Computed values

[DFT (r2SCAN)] Cu₂Am in P6/mmm: nearest neighbours (Cu–Cu) = 2.43 Å, nearest neighbours (Am–Cu) = 3.08 Å
[DFT (r2SCAN)] Ga₂Na₂SiS₆ in Fdd2: nearest neighbours (Si–S) = 2.12 Å, nearest neighbours (Ga–S) = 2.25 Å, nearest neighbours (Na–S) = 2.81 Å
[DFT (r2SCAN)] Mo₄URb₆O₁₈ in C2/c: nearest neighbours (Mo–O) = 1.74 Å, nearest neighbours (U–O) = 1.82 Å, nearest neighbours (Rb–O) = 2.79 Å
[DFT (r2SCAN)] CoSrOSe in P6₃mc: nearest neighbours (Co–O) = 1.84 Å, nearest neighbours (Sr–O) = 2.43 Å, nearest neighbours (Co–Se) = 2.46 Å
[DFT (r2SCAN)] SrCa5S6 in C2/m: nearest neighbours (Ca–S) = 2.81 Å, nearest neighbours (Sr–S) = 2.94 Å
[r2SCAN+U] La2CoPtO6 in R-3: nearest neighbours (Pt–O) = 2.02 Å, nearest neighbours (Co–O) = 2.06 Å, nearest neighbours (La–O) = 2.38 Å
[DFT (r2SCAN)] Al₃PtU₂ in P6₃/mmc: nearest neighbours (U–U) = 2.58 Å, nearest neighbours (Pt–Al) = 2.61 Å
[DFT (r2SCAN)] NiMgEuH₄ in P2₁3: nearest neighbours (Ni–H) = 1.58 Å, nearest neighbours (Mg–H) = 2.12 Å, nearest neighbours (Eu–H) = 2.46 Å
[DFT (r2SCAN)] Sn₂Rh₄Ni₂B in I4/mmm: nearest neighbours (Ni–B) = 1.97 Å, nearest neighbours (Rh–B) = 2.04 Å, nearest neighbours (Rh–Sn) = 2.76 Å
[DFT (r2SCAN)] Ru₂Li₃O₆ in C2/m: nearest neighbours (Ru–O) = 1.96 Å, nearest neighbours (Li–O) = 2.04 Å
[r2SCAN+rVV10] C₁₆H₁₇N₃O₄ in P1̄: nearest neighbours (C–C) = 1.38 Å
[DFT (r2SCAN)] RaSr3Zr4O12 in Amm2: nearest neighbours (Zr–O) = 2.08 Å, nearest neighbours (Sr–O) = 2.55 Å, nearest neighbours (Ra–O) = 2.86 Å
[r2SCAN+U] PuBaK₂F₈ in I4̄m2: nearest neighbours (Pu–F) = 2.28 Å, nearest neighbours (Ba–F) = 2.65 Å, nearest neighbours (K–F) = 2.68 Å
[r2SCAN+U] CoZnLi₂F₆ in R3: nearest neighbours (Li–F) = 1.92 Å, nearest neighbours (Zn–F) = 1.99 Å, nearest neighbours (Co–F) = 2.01 Å
[DFT (r2SCAN)] ZnRhSc₂ in P4/mmm: nearest neighbours (Sc–Rh) = 2.79 Å, nearest neighbours (Sc–Zn) = 2.88 Å
[DFT (r2SCAN)] Na2AcIrO6 in P21/c: nearest neighbours (Ir–O) = 1.87 Å, nearest neighbours (Na–O) = 2.33 Å, nearest neighbours (Ac–O) = 2.41 Å
[DFT (r2SCAN)] PtK₂C₂ in P3̄m1: nearest neighbours (C–C) = 1.27 Å, nearest neighbours (Pt–C) = 1.97 Å, nearest neighbours (K–C) = 3.01 Å
[DFT (r2SCAN)] Sn₂Au₃Ca₃ in Cmcm: nearest neighbours (Au–Sn) = 2.72 Å, nearest neighbours (Ca–Au) = 3.15 Å
[r2SCAN+rVV10] Cu₅Si₂Te₇ in C2: nearest neighbours (Cu–Te) = 2.53 Å, nearest neighbours (Si–Te) = 2.54 Å
[r2SCAN+rVV10] La4Bi3Se in P2/c: nearest neighbours (La–Se) = 3.18 Å, nearest neighbours (La–Bi) = 3.24 Å
[r2SCAN+rVV10] TaTeS in P2₁/m: nearest neighbours (Ta–S) = 2.43 Å, nearest neighbours (Ta–Te) = 2.82 Å
[DFT (r2SCAN)] Cu₃Na₂CsP₂ in R3̄m: nearest neighbours (Cu–P) = 2.25 Å, nearest neighbours (Na–P) = 3.02 Å, nearest neighbours (Cs–P) = 3.72 Å
[r2SCAN+U] iron orthotantalate (FeTaO₄) in Pna2₁: nearest neighbours (Ta–O) = 1.91 Å, nearest neighbours (Fe–O) = 1.92 Å
[DFT (r2SCAN)] Al₆Ir in Cmcm: nearest neighbours (Ir–Al) = 2.52 Å
[r2SCAN+rVV10] chromic sulfide (Cr₂S₃) in R3̄m: nearest neighbours (Cr–S) = 2.33 Å
[r2SCAN+rVV10] Pb4SBr6 in Cm: nearest neighbours (Pb–S) = 2.69 Å, nearest neighbours (Pb–Br) = 3.00 Å
[r2SCAN+rVV10] Sr₄SbAsI₂ in P2/m: nearest neighbours (Sr–As) = 3.09 Å, nearest neighbours (Sr–Sb) = 3.20 Å, nearest neighbours (Sr–I) = 3.51 Å
[r2SCAN+rVV10] C₁₂H₁₄N₂O₂S₄ in P2₁/c: nearest neighbours (C–H) = 1.09 Å, nearest neighbours (C–O) = 1.22 Å, nearest neighbours (C–C) = 1.35 Å, nearest neighbours (C–N) = 1.36 Å, nearest neighbours (C–S) = 1.64 Å
[r2SCAN+rVV10] NpK₃Sb₂Te₆ in C2/m: nearest neighbours (Sb–Te) = 3.09 Å, nearest neighbours (Np–Te) = 3.17 Å, nearest neighbours (K–Te) = 3.46 Å
[DFT (r2SCAN)] AlNi₂La₂ in C2/c: nearest neighbours (Ni–Al) = 2.58 Å, nearest neighbours (La–Ni) = 2.89 Å
[DFT (r2SCAN)] MgAuZn in I4mm: nearest neighbours (Au–Zn) = 2.77 Å, nearest neighbours (Mg–Au) = 2.80 Å
[DFT (r2SCAN)] Al₃Ga₂Zr in C2/c: nearest neighbours (Ga–Al) = 2.59 Å, nearest neighbours (Zr–Al) = 2.81 Å